Computed values

We ran r2SCAN meta-GGA on KLi4NbO5 (P-1) and found that its rms displacement along one axis at 0 K (K) is 0.063 Å, its rms displacement along one axis at 0 K (Li) is 0.077 Å, its rms displacement along one axis at 0 K (Nb) is 0.033 Å and its rms displacement along one axis at 0 K (O) is 0.058 Å.